Calculated properties

crystal  case  method  remark  total electron impact ionisation cross-section at 70 eV [Å²]  total electron impact ionisation cross-section at 100 eV [Å²]  total electron impact ionisation cross-section at 200 eV [Å²]  total electron impact ionisation cross-section at 500 eV [Å²]  total electron impact ionisation cross-section at 1000 eV [Å²]
gaseous CaH2  name: calcium dihydride  binary-encounter-Bethe (BEB) theory on G0W0 levels//ωB97X-D3(BJ)  not checked against measurements  5.48  4.74  3.19  1.66  0.956
gaseous InMe2(GeH3)  name: (germyl)dimethylindium  binary-encounter-Bethe (BEB) theory on G0W0 levels//ωB97X-D3(BJ)  not checked against measurements  16.3  15.5  12.0  7.04  4.27